Calculated properties

[RPA@r²SCAN] rubidium lithium cadmium oxide RbLiCdO2 [P3m1]: ΔE_f = -1.47 eV/atom
[DFT-LDA] PtNiGeSi [Pmm2]: ΔE_f = -0.40 eV/atom
[r²SCAN] intermetallic Ti3Mo [Immm]: ΔE_f = -0.06 eV/atom
[rSCAN] yttrium indium hydride YInH6 [R-3m] (remark: doubtful: it includes the strain energy of another functional's geometry): ΔE_f = 0.07 eV/atom
[r²SCAN] ordered Hf0.5Zr0.5ZnCuAl [P-4m2]: ΔE_f = -0.26 eV/atom
[rVV10] Sn3VS7Te [P3m1]: ΔE_f = -0.52 eV/atom
[r²SCAN] magnesium niobium selenide Mg2Nb2Se7 [C2/m]: ΔE_f = -0.86 eV/atom
[GGA-PBEsol] intermetallic ScMgPd6 [P4/mmm]: ΔE_f = -0.66 eV/atom